DFT results

According to r2SCAN meta-GGA, a selenium-for-antimony substitution (site 2 of 8) in rhombohedral ordered In0.75Al0.25Sb (R3m) (Se doping level: 12.5%) has a length of lattice vector a of 4.588 Å, a length of lattice vector c of 88.57 Å, an average distance from the impurity site to the 4 nearest atoms of 2.758 Å and a change in cell volume per atom of -0.340 %. According to r²SCAN+D3(BJ), triclinic TaW3S3Se5 (P1) has a length of lattice vector a of 3.290 Å, a length of lattice vector b of 5.697 Å and a length of lattice vector c of 13.11 Å.